1. the gas-phase dissociative ionization e⁻ + SnH3(NH2) → SnH2(NH2)⁺ + H + 2 e⁻: r2SCAN-D4//ωB97X-D3(BJ) (remark: not checked against measurements) thermodynamic threshold energy at 0 K 9.97 eV
2. wurtzite GaN doped with 16.7% Y on the cation sites, (0001) film, biaxial strain ε = -2%, one quasi-random cation arrangement in a Ga40Y8N48 cell: DFT (LDA) (remark: not checked against measurements) unit-cell parameter a 3.192 Å, unit-cell dimension along the c axis 5.290 Å
3. amorphous In-Zn oxide (In:Zn = 1:2), O atom (bonded to 3 In and 1 Zn; 3.33 Å from the defect) at an O vacancy (charge +2; the missing O was bonded to 4 In; nearest metals In at 2.4 Å, In at 2.4 Å, In at 2.5 Å, In at 2.7 Å and Zn at 3.0 Å): HSE06 on r2SCAN geometries (remark: such values missed their lab check; a learned potential made the glass; the structure isn't a minimum in HSE06) oxygen-17 quadrupolar coupling C_Q 2.31 MHz
4. substitutional fluorine impurity (F_O) in amorphous In-Ga-Zn-O of composition In:Ga:Zn = 1:3:2, host O site with Ga/Zn/Ga/Zn neighbours originally at 1.84/1.98/2.01/2.16 Å: DFT (r2SCAN) (remark: a learned potential made the glass; not checked against measurements; one site in one model) reaction energy for filling the oxygen vacancy with ½F2 (charge state 0 → +1, Fermi level at the CBM, negative if favorable) -4.23 eV, reaction energy for filling the oxygen vacancy with ½F2 (charge state +2 → +1, Fermi level at the CBM, negative if favorable) -3.96 eV